Simulation summary

Task: estimate the EAM (force field) result for Ni₄Cu₃Al (space group I4/mmm) (remark: doubtful: it relaxed to a cell whose proportions differ from the given one's by over 8%; without LO-TO splitting).
Answer: ω_max(Γ) 324 cm⁻¹

Q: What does SevenNet-l3i5 (machine-learned potential) give for Ta₅WMo₄ (space group P4/mmm) (remark: without LO-TO splitting)?
A: The ω_max(Γ) is 196 cm⁻¹.

Task: estimate the DFT (PBEsol) result for Mg₂Cd₂HgS₅ (space group Cm) (remark: without LO-TO splitting).
Answer: ω_max(Γ) 354 cm⁻¹

Q: What does DFT (PBEsol) give for Y₂PtAs₂ (space group P6₃mc) (remark: without LO-TO splitting)?
A: The ω_max(Γ) is 223 cm⁻¹.

Task: estimate the PET-OMat-S+D3(BJ) (machine-learned potential) result for CsLi₂BiBr₆ (space group R3̄) (remark: without LO-TO splitting).
Answer: ω_max(Γ) 254 cm⁻¹

Task: estimate the PET-OMAD-S (machine-learned potential) result for MgSc₃In₂ (space group P3̄m1) (remark: without LO-TO splitting).
Answer: ω_max(Γ) 256 cm⁻¹

Q: What does DFT (PBEsol) give for Pd₂Bi (space group Cmc2₁) (remark: without LO-TO splitting)?
A: The ω_max(Γ) is 174 cm⁻¹.

Task: estimate the DFT (PBEsol) result for MgHfCuZn (space group F4̄3m) (remark: without LO-TO splitting).
Answer: ω_max(Γ) 271 cm⁻¹